Calculated properties

Task: estimate the PBEsol ΔSCF on r2SCAN geometries result for a complex of substitutional selenium on the phosphorus site and substitutional cadmium on the indium site (Se_P–Cd_In) in zincblende InP in F-43m, cubic (charge 0, atom: Se with 3 In at 2.68 Å and 1 Cd at 2.77 Å, part of the defect) (remark: such values missed their lab check, which had only other elements; one k-point can split like atoms by about 0.3 eV).
Answer: core-level Se 3d binding-energy shift (relative to Se on P's site at charge +1) -0.40 eV

Q: What does HSE06 ΔSCF on r2SCAN geometries give for substitutional germanium on the zinc site (Ge_Zn) in cubic ZnSe (charge +2, atom: Se with 1 Ge at 2.41 Å and 3 Zn at 2.57 Å, 2.4 Å from the defect) (remark: such values missed their lab check, which had only other elements)?
A: The core-level Se 3d binding-energy shift (relative to the perfect crystal) is 1.40 eV.